- h-boron nitride (P6$_3$/mmc), C-Mg pair (CN–MgB), expt. lattice, Q = 0: r2SCAN (remark: such values missed their lab check) initial-state N 1s binding-energy shift from the perfect crystal (one atom 1.9 Å from the defect's centre, the lower in value of 2 sorts there) -1.61 eV, initial-state N 1s binding-energy shift from the perfect crystal (one atom 1.9 Å from the defect's centre, the higher in value of 2 sorts there) -1.30 eV, initial-state N 1s binding-energy shift from the perfect crystal (mean over 2 atoms 2.8 Å from the defect's centre) -0.30 eV, initial-state N 1s binding-energy shift from the perfect crystal (one atom 3.1 Å from the defect's centre) 1.23 eV, initial-state N 1s binding-energy shift from the perfect crystal (one atom 3.3 Å from the defect's centre) 0.20 eV, initial-state N 1s binding-energy shift from the perfect crystal (one atom 3.4 Å from the defect's centre) 0.17 eV
- In(OH)$_2$(H$_2$O)-AsH$_2$ InAs cluster at the second transition state of aqueous H$_2$O$_2$ oxidation of its In-As bond, 6 further explicit waters, etchant at 1 mol/L, multistep oxidation; at this point: As-O forms, In-As breaks, O-O breaks and H transfer: B3LYP-D4/C-PCM In-As distance (bond to the leaving group) 2.791 Å, magnitude of the imaginary frequency 555 cm-1
- NbSi2 (P6222), interstitial Fe: r2SCAN Bader charge of Fe -1.46 e, magnetic moment of Fe 1.14 μB, relaxation volume 13.7 Å³, shortest Fe-Si distance 2.12 Å, shortest Fe-Nb distance 2.67 Å
- monoclinic zirconia, N-N pair (NO–NO), charge -1, spin 1/2, on the O site with 4 Zr at a mean 2.21 Å and the O site with 4 Zr at a mean 2.21 Å, about Ci symmetry, nucleus: Zr with 6 O at 2.05 to 2.30 Å and 1 N at 2.18 Å, 2.18 Å from the atom with the most spin, mean of 2 alike: PBEsol on HSE06 geometries (remark: this charge is never the stable one; the isotropic part is numerically unsure by about 3 MHz; the isotropic part lacks core polarization) isotropic ⁹¹Zr hyperfine coupling a -10.7 MHz
- gaseous Mo(O)Et, name: ethyloxomolybdenum: G0W0@ωB97X-D3(BJ)//ωB97X-D3(BJ) (remark: not checked against measurements) binding energy of occupied level 7 (counted from the highest, with levels of like energy grouped) 12.1 eV, binding energy of occupied level 8 (counted from the highest, with levels of like energy grouped) 12.2 eV, binding energy of occupied level 9 (counted from the highest, with levels of like energy grouped) 12.5 eV, binding energy of occupied level 10 (counted from the highest, with levels of like energy grouped) 12.5 eV, binding energy of occupied level 11 (counted from the highest, with levels of like energy grouped) 13.3 eV, binding energy of occupied level 12 (counted from the highest, with levels of like energy grouped) 14.1 eV
- initially bare hexagonal La2O3(0001), after replacing 3.3 O per nm² by 2 Cl each, reaction O(surface) + Cl2(g) → 2 Cl(surface) + 1/2 O2(g), 1.20 nm² cell: rev-vdW-DF2//r2SCAN+rVV10 (remark: not checked against measurements; a rebuilt layer, which a real surface needn't reach) mean reaction energy (from zero up to this coverage) -2.09 eV
- reaction ZrCp2Cl2* + Al(CH3)3* → ZrCp2Cl* + Al(CH3)3Cl* on Al-terminated D023-ZrAl3(110): RPBE//rev-vdW-DF2 (remark: this method puts whole depositions too far uphill) reaction energy (each species adsorbed separately) 0.12 eV
- clean m-HfO$_2$($\bar{1}$11), one impact of a neutral 50 eV Kr atom, normally incident, aimed 0.80 Å from O at depth 1.2 Å and 1.59 Å from Hf at depth 1.2 Å, substrate temperature 0 K, depths relative to the highest substrate atom, negative above it: r2SCAN molecular dynamics (remark: one trajectory, not a mean) distance from the projectile to its nearest atom (at 35.7 fs) 1.82 Å, distance from the projectile to its nearest atom (at 42.8 fs) 1.97 Å, distance from the projectile to its nearest atom (at 141.3 fs) 2.32 Å, distance from the projectile to its nearest atom (at 263.6 fs) 2.56 Å, distance from the projectile to its nearest atom (at 372.1 fs) 3.09 Å, distance from the projectile to its nearest atom (at 492.1 fs) 4.12 Å
- rhombohedral germanium telluride(0001) (R3m), polar rhombohedral structure, 18.4 Å slab, relaxed in the 1×1 cell, cut between atomic planes 2.24 Å apart, with Ge outermost on one side and Te on the other, on the side cut with Te outermost, for the Ge atom 1.40 Å below the outermost atom: r2SCAN (remark: may depend on the slab's thickness) outward displacement from the bulk site 0.15 Å, lateral displacement from the bulk site 0.00 Å, Bader charge 0.38 e, shortest Ge-Te distance 2.794 Å
- silicon, Pt-Na pair ($\mathrm{Pt_{Si}}$–$\mathrm{Na_{i}}$), lowest formation energy configuration for each q: HSE06 (remark: the spin is unsure) lowest principal value of the elastic dipole (positive if it expands the crystal) (charge 0) 1.1 eV, middle principal value of the elastic dipole (positive if it expands the crystal) (charge 0) 8.0 eV, highest principal value of the elastic dipole (positive if it expands the crystal) (charge 0) 14.2 eV
- zinc-blende ZnS (F$\bar{4}$3m), Al-vacancy pair (AlZn–VZn), charge -1, atom: S with 1 Al at 2.21 Å and 2 Zn at 2.31 Å, 2.2 Å from the defect: HSE06 ΔSCF on r2SCAN geometries (remark: such values missed their lab check, which had only other elements) core-level S 2p binding-energy shift (relative to the perfect crystal) -0.68 eV
- wurtzite AlN (P63mc), interstitial Al, net spin 1 μB at charge +2 and 0 μB at charge +1: DD-r2SCAN (remark: one charge is never the lowest (negative U); such values missed their lab check) emission width at 0 K (electron capture at charge +2) 0.46 eV, emission width at 0 K (hole capture at charge +1) 0.51 eV
- the reaction Ru(dmbd)(CO)3(g) + 17/3 O3(g) → Ru(s) + 6 CO2(g) + 3 CO(g) + 5 H2O(g), dmbd: 2,3-dimethylbutadiene: r2SCAN+rVV10//rev-vdW-DF2 (remark: this method missed its lab check, putting depositions too far uphill) electronic reaction energy -41.94 eV, reaction free energy with each gas at 1 bar (200 °C) -46.78 eV, reaction free energy with each gas at 1 bar (300 °C) -47.80 eV, reaction free energy with each gas at 1 bar (400 °C) -48.80 eV
- β-silicon nitride (P6$_3$/m), Ir atom occupying a Si lattice site (IrSi), charge -2, spin 1/2, about C1 symmetry, nucleus: Si with 4 N at 1.63 to 1.77 Å, 3.04 Å from the atom with the most spin: HSE06 (remark: the ground state is unsure) net spin on the atom (in its Voronoi cell) 0.003 electrons, net s spin on the atom (in its PAW sphere) 0.001 electrons, net p spin on the atom (in its PAW sphere) 0.002 electrons, net d spin on the atom (in its PAW sphere) 0.001 electrons
- P on In's site near the interface of pseudomorphic In0.5Ga0.5As on InP(001), 1.0 Å into the InP from interface 1, at a site bonded to 2 As + 2 P: HISS (remark: one site in one model; the same calculation in HSE06 missed its lab check) effective correlation energy U (charge +1) 0.19 eV, effective correlation energy U (charge 0) 0.61 eV
- Ge(111) capped by a monolayer of H, one on each topmost Ge, etch step (*Ge)GeH2Cl + H(g) → *Ge• + GeH3Cl(g) (H• breaking the last Ge-Ge back bond), 1.25 nm^2 surface supercell: transition-state theory on r2SCAN+rVV10 (remark: this method missed its lab check on barriers; semilocal DFT tends to lower or remove radicals' barriers) log10 of the rate of crossing the barrier in s⁻¹ (from the gas at 1 Torr, per free site, 25 °C) 4.6, log10 of the rate of crossing the barrier in s⁻¹ (from the gas at 1 Torr, per free site, 250 °C) 4.9, log10 of the rate of crossing the barrier in s⁻¹ (from the gas at 1 Torr, per free site, 600 °C) 5.1
- amorphous In-Ga oxide (In:Ga = 1:2), H atom (of a hydroxyl; nearest O at 0.995 and 1.69 Å; its O has Ga at 1.97 Å (which has 4 O), In at 2.21 Å (6 O), In at 2.42 Å (6 O)) at interstitial H (charge +1; as a hydroxyl; nearest metals Ga at 2.3 Å, In at 2.6 Å, In at 2.6 Å, Ga at 2.7 Å and Ga at 2.7 Å): r2SCAN (remark: such values missed their lab check, which had only other elements; a learned potential made the glass) quadrupole coupling C_Q of ²H 0.201 MHz, field-gradient asymmetry η 0.04
- c-indium oxide, Ag atom occupying an In lattice site (AgIn), on In bonded to 6 O at 2.18 Å on average, magnetization 0 μB per cell at charge +2 and 1 μB per cell at charge +1: HISS (remark: a lower electronic state was found; the host also self-traps holes; such barriers missed their lab check, and real ones can be far lower) classical capture barrier from the configuration-coordinate curves (hole capture at charge +1) 0.03 eV, Marcus capture barrier (hole capture at charge +1) 0.03 eV
- orthorhombic titanium monosilicide (Pnma), freestanding [001]-oriented nanowire, 0.82 nm in diameter,, 18 atoms per unit cell, composition Ti$_9$Si$_9$, T = 300 K, transport along the wire axis: PBEsol on rescaled r2SCAN geometries (remark: not checked against measurements; very sensitive to the Fermi level) ratio to the bulk's conductivity (at the same constant relaxation time) 0.550
- Rh(CH$_2$CHCH$_2$)$_3$* + H* → Rh(CH$_2$CHCH$_2$)$_2$* + CH$_3$CHCH$_2$* on Rh(211) predosed to 11.2 H per nm², cell cross-section 1.78 nm^2: r2SCAN+rVV10//rev-vdW-DF2 (remark: the same calculation in rev-vdW-DF2 missed its lab check on clean surfaces' barriers; a lower path, on which other bonds change too, may exist; the barrier may be too low, as DFT didn't follow the whole path; the slab's lower magnetic state isn't used) activation barrier from the separately adsorbed reactants 0.64 eV
- wurtzite ZnO(10$\bar{1}$0) face after fluorination to 11.9 F atoms per nm², C atom (bonded to H and 2 C) of intact adsorbed acetylacetone (enol), surface concentration Γ = 0.75 nm⁻²: HSE06 ΔSCF on r2SCAN+rVV10 geometries (remark: its lab check passed, but had no case like this; the surface is metastable, as it has a lower form; at best metastable, as a reacted form is lower; a bond of the surface opens) core-level C 1s binding energy (from the vacuum level of the adsorbate-free surface, calibrated to one measured line) 291.38 eV
- tetragonal Ta$_4$N$_5$ (I4/m), B bound to the N vacancy, most stable of the nonequivalent N vacancy sites: PBEsol on rescaled r2SCAN geometries (remark: not checked against measurements) log10 of the vacancies per host atom needed to trap half of the B (100 °C) -42.8, log10 of the vacancies per host atom needed to trap half of the B (400 °C) -23.7, log10 of the vacancies per host atom needed to trap half of the B (800 °C) -14.8
- the reactant complex of the gas-phase protolysis Hf(CH3O)3(OH) + H2O → Hf(CH3O)2(OH)2 + CH3OH, singlet: PW6B95-D3(BJ)//ωB97X-D3(BJ) (remark: not checked against measurements) enthalpy at 298 K relative to the separated reactants -43.4 kJ/mol
- GeO$_2$ on (001)-oriented Ge, O atom (bonded to 2 Ge at 1.74 to 1.80 Å with an angle of 167°; 1.8 Å from the defect's centre; 0.5 Å into the Ge from the interface) at a Ge dangling bond (backed by two Ge and one O) (charge -1; 0.3 Å into the Ge from the interface) in a stack: HSE06 ΔSCF (remark: atoms' shifts narrowly missed their lab check; one small model of the interface) core-level O 1s binding-energy shift (relative to the same atom without the defect) -0.80 eV